[r2SCAN+rVV10, from the optical spectrum] orthorhombic YTe₃ (Cmcm), wavelength: 633, thickness: 10: plasma energy of the free electrons = 5.98 eV
[r2SCAN, from the optical spectrum] trigonal In₂Au₃Lu (P-3m1): plasma energy of the free electrons = 5.75 eV
[r2SCAN, from the optical spectrum] Ti2CN (R-3m): plasma energy of the free electrons = 6.32 eV
[r2SCAN, from the optical spectrum] hexagonal CoFe₃Ta₂ (P6₃/mmc): plasma energy of the free electrons = 3.01 eV
[r2SCAN, from the optical spectrum] tetragonal Ge₂SbO₆ (P4₂/mnm): plasma energy of the free electrons = 2.69 eV
[r2SCAN, from the optical spectrum] tetragonal CrSc₆S₈ (I4/mmm): plasma energy of the free electrons = 4.46 eV
[r2SCAN+rVV10, from the optical spectrum] In6HfS8 (Fm-3m): plasma energy of the free electrons = 3.94 eV
[r2SCAN+rVV10, from the optical spectrum] GaBi (Pbcm): plasma energy of the free electrons = 3.39 eV
[r2SCAN, from the optical spectrum] orthorhombic Bi₃Na₄ (Immm): plasma energy of the free electrons = 5.16 eV
[r2SCAN+rVV10, from the optical spectrum] rhombohedral SnIn₇AuPt₃ (R3m): plasma energy of the free electrons = 6.81 eV
[r2SCAN, from the optical spectrum] monoclinic MoO₂ (P2₁/c): plasma energy of the free electrons = 2.44 eV